First-principles data

crystal & space group & system & method & remark & result \\
\hline
3R-molybdenum disulfide & R3m & Mo-site Y, optimal growth conditions for doping, Y at -5.95 eV and Mo at -2.81 eV on a chemical-potential scale where the pure elements are 0 & r2SCAN+rVV10 with HSE06 band edges & not checked against measurements & defect formation energy at the valence band maximum (q = -1) 4.21 eV; defect formation energy at the valence band maximum (q = -2) 5.03 eV; defect formation energy at mid-gap 3.50 eV \\
the reaction Al(C2H5)3* + TiCl4* → Al(C2H5)3Cl* + TiCl3* on Al-terminated Al3Ti(110) & - & - & harmonic transition-state theory on optB88-vdW//rev-vdW-DF2 & the same calculation in rev-vdW-DF2 missed its lab check on barriers; only an estimate, as no saddle converged; a reactant or product has no intact minimum & 300 °C reverse rate constant per site at unit coverages, log10(k/s⁻¹) 5.7 \\
(433) twin boundary in C11b MoSi2 & - & - & r2SCAN & not checked against measurements & grain boundary formation energy 1.818 J m-2; V_exc per unit area 0.20 Å \\
Zr(NMe2)4 adsorbed on Mo(110), with half a layer of O in threefold hollows (2×1) & - & coverage 0.89 per nm², intact & vdW-DF2 & not checked against measurements; partly dissociated, with a bond stretched by over 18% & electronic adsorption energy ΔE_ads, exothermic negative -2.19 eV \\
Ga-Zn-O in the amorphous phase (Ga:Zn at. ratio 5:1) & - & O atom (bonded to 2 Ga and 1 Zn; 2.78 Å from the defect) at interstitial H (charge -1; as H on metal; nearest metals Ga at 1.6 Å, Ga at 2.1 Å, Ga at 3.0 Å, Ga at 3.1 Å and Zn at 3.3 Å) & HSE06 on r2SCAN geometries & such values missed their lab check; a learned potential made the glass; usually not the lowest form at this charge; includes a lasting rearrangement of the glass & oxygen-17 quadrupolar coupling C_Q 5.40 MHz \\
amorphous mixed oxide of indium, gallium and zinc in the atomic proportions 3:1:1 & - & O atom (of a hydroxyl; neighbours Zn at 2.07 Å (which has 5 O), Zn at 2.24 Å (4 O), In at 2.27 Å (6 O); H at 0.982 Å; 0.98 Å from the defect) at interstitial H (charge -1; as a hydroxyl; nearest metals Zn at 2.3 Å, Zn at 2.4 Å, Ga at 2.5 Å, Ga at 2.6 Å and In at 2.6 Å) & r2SCAN ΔSCF & a learned potential made the glass; it may ionize in a larger cell; metals trap two of the electrons, and in HSE06 such forms are almost never as stable as charge +1; without the cell's charged background, about 0.2 eV higher per unit of positive charge & O 1s chemical shift in binding energy, referenced to the average of all O sites in the defect-free film 1.42 eV \\
electron-impact ion-pair formation from gas-phase SnClI giving SnCl⁺ and I⁻ & - & - & r2SCAN-D4//ωB97X-D3(BJ) & not checked against measurements & reaction threshold energy from thermochemistry at 0 K 7.00 eV \\
carbon (C) & Fd-3m & substitutional Re atom, N_defect = 1e20 cm^-3, charge state -1, free-carrier scattering omitted & r2SCAN + T-matrix and Boltzmann transport & this method missed its lab check on dopants that give free carriers & lattice thermal conductivity at 300 K with defect scattering from the mass difference only 494 W/(m·K); lattice thermal conductivity at 300 K with defect scattering from force-constant changes only 904 W/(m·K) \\
monoclinic ZrO2(001) with a bridging hydroxyl coverage of 7.5 OH/nm² & - & reaction O-H* + ZrCp(NMe2)3 → O-Zr(C5H5)(NMe2)2* + HNMe2 (first ligand exchange), surface supercell of 1.07 nm² & HSE06-D3(BJ)//r2SCAN+rVV10 & not checked against measurements; includes a rearrangement after desorption & desorption energy E_des (gaseous product) -0.28 eV \\
hydrogen interstitial near the heterointerface of an amorphous Al2O3 film on amorphous InGa3Zn2O8 & - & 2.6 Å deep in the amorphous Al2O3 measured from interface #1, number of bonds: 1 to O for charge +1 e, 1 to Al for charge -1 e & HSE06 & one site in one model; one charge is only metastable; this method missed its lab check; includes rebonding & vertical defect level above the valence band edge of amorphous InGa3Zn2O8, charge state 0 to +1 0.45 eV; structural relaxation energy after vertical charging, q = 0 to q = +1 5.38 eV; 1D configuration coordinate offset ΔQ, charge states +1/0 11.2 amu^½ Å \\
Ti4O7 & P-1 & - & rev-vdW-DF2 & open d shells are described poorly without a U & minimum O-O distance 2.606 Å; d_min(O-Ti) 1.869 Å; minimum Ti-Ti distance 2.809 Å \\
gas-phase electron-impact dissociative ionization e + SiH(NH2) → Si(NH2)⁺ + H + 2e & - & - & r2SCAN-D4//ωB97X-D3(BJ) & not checked against measurements & reaction threshold energy from thermochemistry at 0 K 10.08 eV \\
gaseous InMe2(CH2tBu) & - & name: dimethyl(neopentyl)indium & ωB97X-D3(BJ) & - & zero-point energy 5.999 eV \\
Cu(NH2OH)2(H2O)⁺ (aq) & - & T-shaped, singlet, ligand bound by 2 amine N, protonated at O on N ×2; ligand, in any protonation state: hydroxylamine & ωB97M-V/SMD//B3LYP-D4 with no outer waters & - & Cu-N(amine) bond order (Wiberg) 0.26; Cu–O(H2O) WBI 0.04 \\
amorphous MoO3 with 4.1 OH/nm² (model of the native oxide on Mo) & - & reaction O-H* + MoCl5 → O-MoCl4* + HCl at a full inhibitor layer of 3-hexyne (bound by hexyne + H* → C6H11*; 2.7 per nm²), less one molecule per cell,, 1.46 nm² surface unit cell, gas-phase pressure of 10 Pa & transition-state theory on r2SCAN+rVV10 & not checked against measurements; from a constrained structure, not a true saddle; one patch of a glass that a learned potential made; the constraint may raise the top; the products lie above the transition state; with estimated vibrations & Arrhenius activation energy Ea with the adsorbed state as initial state, T = 400 °C 0.51 eV; log10 of the first-order pre-exponential factor for reaction of the adsorbed species in s⁻¹ at 400 °C 14.7; log10 of the surface reaction rate constant relative to the adsorbed state, k in s⁻¹, T = 400 °C 10.9; log10 of the reactive sticking probability at 400 °C -1.7 \\
amorphous SiCN:H dielectric whose H atomic fraction is 39% (represented by Si36N22C28H54) & - & reaction Si-N + H2O → Si-OH + H-N of one molecule with one Si-N bond, at one 1.75 Å bond picked for a low transition state, with the attacked Si bonded to 1 H and 3 N, and the leaving N to 3 Si at angles of 113° and 122° to the bond, in the product & r2SCAN+rVV10 & the glass is a bond-switching model & distance between the attacked Si and the leaving N 3.20 Å; r(Si_attacked–O_molecule) 1.63 Å; O(molecule)–H(transferred) distance 3.04 Å; distance d(N–H) between the leaving and transferred atoms 1.03 Å \\
ZrO2 + 12.5 at.% Gd + 12.5 at.% Ta (cation basis), orthorhombic Pbca, antipolar & - & σ = 0, single SQS configuration, Zr24Gd4Ta4O64 & r2SCAN & not checked against measurements & relative energy (polar Pca2_1 phase = 0) -5.9 meV per formula unit \\
amorphous InGaZnO4 containing an O_i defect & - & at a site where it rests at charge 0 as a peroxide ion, with O bonded to In at 2.15 Å, Ga at 2.20 Å, In at 2.30 Å, and O bonded to Ga at 1.95 Å, Zn at 2.13 Å & HISS & a learned potential made the glass; not checked against measurements, and a related check on crystals missed; one site in one model; includes a lasting rearrangement of the glass & (0/2−) defect level below the bottom of the conduction band 0.94 eV; (0/2−) defect level above the top of the valence band 2.35 eV \\
dissociative electron attachment to gas-phase VI3 yielding VI2⁻ + I & - & - & B2GP-PLYP-D3(BJ)//ωB97X-D3(BJ) & not checked against measurements; an electronic state is unsure & reaction threshold energy from thermochemistry at 0 K 0.13 eV \\
polar orthorhombic (Pca21) ZrO2 with Ce on 6.25% of the cation sites & - & clamped to the polar phase's (001) plane at 0% biaxial strain, in its own lowest orientation, one quasi-random Zr30Ce2O64 cell & PBEsol & not checked against measurements & film energy relative to the polar orthorhombic phase (Pca2_1) film 0.0 meV per formula unit \\
bare Cu(111) & - & reaction PhSH → SH* + C6H5* (PhSH = benzenethiol), 0.88 nm² cell, gas at 10 Pa & transition-state theory on r2SCAN+rVV10 & this method missed its lab check on sticking probabilities; with estimated vibrations & log10 of the first-order pre-exponential factor for reaction of the adsorbed species in s⁻¹ at 250 °C 12.9; log10 of the surface reaction rate constant relative to the adsorbed state, k in s⁻¹, T = 250 °C 4.2 \\
gaseous InCl3(py) & - & name: trichloro(pyridine)indium & ωB97M-V//ωB97X-D3(BJ) & - & E(cation//cation) − E(cation//neutral) -1.06 eV; energy of the relaxed anion relative to the anion at the neutral geometry -0.43 eV \\
the gas-phase reaction Ru(EtCp)(dmpd) + Si(NH2)4 → Ru(NHSi(NH2)3)(dmpd) + EtCpH & - & second reactant: a molecular model of an amino group; surface modeled: silicon nitride; EtCpH: 1-ethylcyclopentadiene, dmpd: 2,4-dimethylpentadienyl & r2SCAN-D4//ωB97X-D3(BJ) & not checked against measurements; the new group bends back onto the metal, which a surface may not allow & reaction enthalpy ΔHr (298 K) 150.0 kJ/mol \\
Si(100)-(2×1), with one Cl on each dimer atom & - & Hf atom (in F4Hf; bonded to 4 F, and to Cl of the surface) of reacted HfF4 (turned into ClF4Hf (with Cl from the slab, on Si)), coverage 0.85 per nm² & HSE06 ΔSCF on r2SCAN+rVV10 geometries & its lab check passed, but had no case like this; its calibration, in a metal, may not carry over; other products may be lower; less sure, as electrons probably drifted into a level that the hole pulls down; less sure for a transition metal in a compound & EB(Hf 4f7/2) (adsorbate-free surface E_vac = 0, calibrated to one experimental line) 23.00 eV \\